Calculated properties

- bare (110)-oriented tungsten surface, surface W atom (bonded to 10 W, and to 2 C and Ru of the adsorbate; 0.1 Å above the adsorbate-free surface's top heavy atom) beside intact adsorbed Ru(EtCp)2, θ = 0.88 nm⁻²: RPBE ΔSCF on r2SCAN+rVV10 geometries (remark: its lab check passed, but had no case like this; partly dissociated, with a bond stretched by over 18%) BE(W 4f7/2) relative to the Fermi edge with single-line experimental calibration 31.40 eV, XPS chemical shift of W 4f7/2 from the substrate component 0.01 eV
- W(110)/a-HfO2/W(110) MIM structure with 6.2 added oxygen atoms per nm², mean line of the regular W atoms inside the electrode in a stack: LAK ΔSCF on r2SCAN geometries (remark: one small model of the interface; the stack has a lower, rebuilt form) W 4f7/2 XPS peak position in binding energy (EF = 0, calibrated to one measured peak) 31.16 eV
- clean NiAl(110), W atom (bonded to 5 Cl, and to Ni of the surface) of intact adsorbed WCl5, θ = 1.08 nm⁻²: RPBE ΔSCF on r2SCAN+rVV10 geometries (remark: its lab check passed, but had no case like this; its calibration, in a metal, may not carry over; about the mean of a spin-split line; less sure for a transition metal in a compound) BE(W 4f7/2) relative to the Fermi edge with single-line experimental calibration 31.87 eV
- metal–insulator–metal stack of o-Hf0.5Zr0.5O2 and two W(001) contacts, enriched in oxygen by 6.0 atoms per nm², W atom (bonded to 4 O at 1.95 to 2.09 Å and 3 W at 2.67 to 3.29 Å; bonded to the added O; in the electrode's outer plane that the polarization points away from) at interstitial O (in the electrode's outer plane that the polarization points away from) in a stack: PBEsol ΔSCF on r2SCAN geometries (remark: atoms' shifts narrowly missed their lab check; one small model of the interface; the stack has a lower, rebuilt form) W 4f7/2 XPS peak position in binding energy (EF = 0, calibrated to one measured peak) 32.42 eV, EB(W 4f) − mean EB(W 4f, defect-free electrode interior) 1.37 eV, initial-state part of ΔEB(W 4f) w.r.t. the mean EB of interior electrode sites with the defect absent 1.50 eV, core-hole relaxation part of the W 4f chemical shift with respect to the average line inside the electrode in the pristine structure -0.13 eV
- bare RuAl(110), W atom (bonded to 6 C, and to 2 Al of the surface) of intact adsorbed W(CO)6, coverage 1.00 per nm²: RPBE ΔSCF on r2SCAN+rVV10 geometries (remark: its lab check passed, but had no case like this; its calibration, in a metal, may not carry over; at best metastable, as a reacted form is lower; less sure for a transition metal in a compound) BE(W 4f7/2) relative to the Fermi edge with single-line experimental calibration 31.19 eV
- h-BN on monolayer WSe2, mean line of the regular W atoms inside the monolayer WSe2 in a stack: HSE06 ΔSCF on HSE06+D3(BJ) geometries (remark: one small model of the interface) core-level W 4f7/2 binding energy (from the valence band maximum of monolayer WSe2, calibrated to one measured line) 31.71 eV
- pristine monoclinic HfO2(001), W atom (in F5W; bonded to 5 F, and to O of the surface) of reacted WF6 (split into F5OW (with O from the slab, on Hf) and F (on Hf)), θ = 0.95 nm⁻²: r2SCAN ΔSCF on r2SCAN+rVV10 geometries (remark: its lab check passed, but had no case like this; the surface is metastable, as it has a lower form; its calibration, in a metal, may not carry over; other products may be lower; less sure, as electrons probably drifted into a level that the hole pulls down; functionals disagree widely; less sure for a transition metal in a compound) EB(W 4f7/2) (adsorbate-free surface E_vac = 0, calibrated to one experimental line) 42.87 eV